First-principles data

According to PBEsol+DMFT, Ga4CoSc5 (No. 123) has a largest paramagnetic-state d-shell local moment at long times of 0.507 μB, a max. d-shell μ_inst of 1.521 μB and a ratio of the quasiparticle effective mass to the band mass of 1.341.

At the PBEsol+DMFT level, V3Se4 (No. 12) (remark: not the ground state) shows a largest paramagnetic-state d-shell local moment at long times of 2.151 μB and a max. d-shell μ_inst of 2.577 μB.

According to PBEsol+DMFT, Zn substituting for Li in Li3LaNb4O12 (Im-3) (1 in 6) has a largest paramagnetic-state d-shell local moment at long times of 0.131 μB and a max. d-shell μ_inst of 1.431 μB.

According to PBEsol+DMFT, the (010) surface of NaNiO2 (sodium nickel oxide) (No. 59) (thickness t = 11.3 Å) has a largest paramagnetic-state d-shell local moment at long times of 1.292 μB and a max. d-shell μ_inst of 1.555 μB.

At the PBEsol+DMFT level, RuCoYGe2 (No. 119) shows a largest paramagnetic-state d-shell local moment at long times of 0.078 μB and a max. d-shell μ_inst of 1.447 μB.

At the PBEsol+DMFT level, MnY2Se3S (No. 166) shows a largest paramagnetic-state d-shell local moment at long times of 4.770 μB and a max. d-shell μ_inst of 4.794 μB.

At the PBEsol+DMFT level, Co substituting for Sb (5-fold site) in stibnite Sb2S3 (Pnma) (1 in 16) shows a largest paramagnetic-state d-shell local moment at long times of 0.067 μB and a max. d-shell μ_inst of 1.262 μB.

At the PBEsol+DMFT level, KCuF3 (Pm-3m) shows a largest paramagnetic-state d-shell local moment at long times of 0.957 μB and a max. d-shell μ_inst of 0.979 μB.